Calculated properties

Crystal	Symmetry	System	Functional	Remark	Result
intergranular copper diffusion along the Σ3(112)[11̄0] symmetrical tilt boundary in fcc rhodium	-	-	DFT (r2SCAN)	this method missed its lab check	activation energy Q for diffusion parallel to [11̄0], incl. any defect formation 2.45 eV; activation energy Q for diffusion parallel to [111̄], incl. any defect formation 2.52 eV; change in diffusion activation energy from bulk to boundary (direction of lowest activation energy) -0.99 eV; lowest grain-boundary diffusion activation energy relative to bulk, including the segregation energy -1.14 eV
amorphous In-Ga-O with In:Ga = 1:2	-	O atom (bonded to 1 In and 2 Ga; 2.72 Å from the defect) at an O vacancy with one H 2.3 Å away (charge -1; as H on metal; the missing O was bonded to 1 In and 3 Ga; the metals nearest to the vacant site are Ga at 1.6 Å, Ga at 1.7 Å, Ga at 2.3 Å, In at 2.7 Å and Ga at 3.3 Å)	DFT (r2SCAN)	not checked against measurements; a learned potential made the glass; metals trap two of the electrons, and in HSE06 such forms are almost never as stable as charge +1; without the cell's charged background, about 0.2 eV higher per unit of positive charge; with the core hole its sign may differ	initial-state contribution to the O 1s binding energy shift from the average over O atoms in the defect-free film 0.09 eV; initial-state chemical shift of the O 1s XPS binding energy from the same atom's defect-free value 0.28 eV
wurtzite CdS (P63mc) with Ga on 6.25% of the Cd sites (1.2×10²¹ cm⁻³)	-	periodic array of neutral dopants, at the undoped r2SCAN+rVV10 lattice, no spin-orbit coupling	LAK on r2SCAN geometries	the same calculation in HSE06 missed its lab check	BM shift (undoped host, RBA, same electron density n) 1.521 eV; optical effective mass for the same electron doping modeled by a rigid Fermi-level shift in the undoped host 0.508 m_0; bare plasma frequency ω_p of the pristine host under rigid-band n-type doping to the same carrier density 1.84 eV
interstitial O near the interface of amorphous Al2O3 on amorphous InGa3Zn2O8	-	5.8 Å into the amorphous InGa3Zn2O8 from interface 1, bonded to 1 O at charge +2, bonded to 1 Ga + 2 In + 1 Zn at charge -2	TASK	one site in one model; the glass itself may hold the carrier; the defect moves or rebonds away from this site; its depth differs with its charge; the same calculation in HSE06 missed its lab check	ε(0/-2) − E_VBM, a-InGa₃Zn₂O₈ 0.54 eV
β-Si₃N₄(0001) terminated by 6.0 NH₂ and 6.0 NH per nm², dosed with 5.3 HCl per nm²	-	one impact of a neutral 25 eV Ar atom, incident along the normal, aimed at a point 0.1 Å from the highest Si atom, on a line that passes 1.22 Å from H 4.1 Å above the top and 0.33 Å from H 3.1 Å above the top, slab at 0 K	PBEsol on r2SCAN geometries	not checked against measurements; a longer run might end differently; an atom too slow to escape was removed all the same; one trajectory, not a mean	total-energy difference, final state (relaxed slab, departed species at rest) minus initial state (undisturbed slab, free projectile) 5.33 eV
wurtzite aluminium nitride	P6₃mc	Zr-Si pair (Zr_Al–Si_Al), charge 0, spin 1, about C1 symmetry, nucleus: Al with 4 N at 1.87 to 1.92 Å, 2.88 Å from the atom with the most spin	PBEsol on HSE06 geometries	-	²⁷Al C_Q -2.25 MHz; site spin magnetisation (Voronoi-cell integration) 0.057 electrons
ordered Hf₀.₅Zr₀.₅O₂	Pc	H-Al pair (Hᵢ–Al_Hf), polar orthorhombic phase, Hf and Zr in alternate (001) planes, charge +1, spin 1/2, about C1 symmetry, nucleus: Al with 6 O at 1.86 to 2.14 Å and 1 H at 2.13 Å, part of the defect, 2.14 Å from the atom with the most spin	r2SCAN on HSE06 geometries	a lower, rearranged state exists; the isotropic part lacks core polarization	a_iso(²⁷Al) -12.5 MHz; b(²⁷Al) = (A_∥ − A_iso)/2 0.81 MHz
amorphous phase of In-Ga-Zn-O with 5:1:3 cation stoichiometry	-	In atom (bonded to 5 O at 2.09 to 2.21 Å), defect-free, quenched sample 5	DFT (r2SCAN)	such values missed their lab check, which had only other elements; a learned potential made the glass	¹¹⁵In C_Q 232 MHz; electric-field-gradient (EFG) asymmetry η 0.61
borophosphosilicate glass with three B and two P to 14 Si (modelled as Si28B6P4O75)	-	reaction Si-O + CH3OH → Si-OCH3 + H-O of one molecule with one Si-O bond, at one 1.6 Å bond picked as typical, with the attacked Si bonded to 4 O, and the leaving O to 2 Si at an angle of 138° to the bond	rev-vdW-DF2 on r2SCAN+rVV10 geometries	not checked against measurements; the glass is a bond-switching model	initial-state energy (molecule next to the bond) referenced to the free gas and the bare glass 0.31 eV
gaseous Ge(OH)(dmamp)	-	name: (1-dimethylamino-2-methyl-2-propoxo)(hydroxo)germanium	G0W0@ωB97X-D3(BJ)//ωB97X-D3(BJ)	-	binding energy of occupied level 1 counted down from the HOMO, degenerate levels counted once 8.4 eV; binding energy of occupied level 2 counted down from the HOMO, degenerate levels counted once 9.4 eV; binding energy of occupied level 3 counted down from the HOMO, degenerate levels counted once 10.1 eV; binding energy of occupied level 4 counted down from the HOMO, degenerate levels counted once 10.7 eV; binding energy of occupied level 5 counted down from the HOMO, degenerate levels counted once 11.2 eV; binding energy of occupied level 6 counted down from the HOMO, degenerate levels counted once 12.3 eV
gaseous Mo(CO)	-	name: carbonylmolybdenum	ωB97M-V//ωB97X-D3(BJ)	a ground state's spin is unsure; spin-contaminated	adiabatic electron affinity (EA_a) 0.87 eV
a-Ga₂O₃	-	Ga atom (bonded to 5 O; 3.19 Å from the defect) at an O vacancy (charge +2; the missing O was bonded to 4 Ga; nearest metals Ga at 2.0 Å, Ga at 2.1 Å, Ga at 2.5 Å, Ga at 2.7 Å and Ga at 3.1 Å)	LAK on r2SCAN geometries	such values missed their lab check; a learned potential made the glass	⁷¹Ga quadrupole coupling constant (C_Q) -12.4 MHz
adsorbed CF₂C(O)CHC(CF₃)O → adsorbed CF₃C(O)CHC(CF)O + adsorbed F on η2-CuAl(001) with Al/Cu termination, lattice axes labelled so that b < c < a	-	-	harmonic transition-state theory on optB88-vdW//rev-vdW-DF2	the same calculation in rev-vdW-DF2 missed its lab check on barriers; no saddle, as the path falls straight to the products	200 °C forward rate constant, log10(k/s⁻¹) 12.5; 300 °C forward rate constant, log10(k/s⁻¹) 12.6; 400 °C forward rate constant, log10(k/s⁻¹) 12.6; lg(k_rev/s⁻¹) at 300 °C, site-normalised, unit coverages -5.2
gaseous Ti(OtBu)4	-	name: tetrakis(tert-butoxo)titanium	binary-encounter-Bethe (BEB) theory on G0W0 levels//ωB97X-D3(BJ)	not checked against measurements	maximum total electron-impact ionization cross section 58.3 Å²; electron energy at which the ionization cross section peaks 76 eV
acetic acid adsorbed on Ge(111), with one H on each top Ge atom	-	coverage 0.80 per nm², intact	r2SCAN+rVV10	-	E_def(surface) 0.01 eV; E(adsorbate in adsorbed geometry) − E(relaxed free adsorbate) 0.00 eV; adsorbate-surface interaction energy relative to the deformed fragments -0.25 eV; nonlocal dispersion contribution to the adsorption energy -0.16 eV
Si	Fd-3m	interstitial Ru at the 90° Shockley partial, Burgers vector 1/6⟨112⟩, line along ⟨110⟩, glide plane (111), core structure: glide set, with the double-period reconstruction, one defect per 15.4 Å of line	DFT (r2SCAN)	not checked against measurements	Fermi level above the bulk VBM at which the defect at the core changes between charge states 0 and -1 0.54 eV; 0/-1 charge-state transition energy in the bulk crystal, away from the dislocation, referenced to the bulk valence band edge 0.77 eV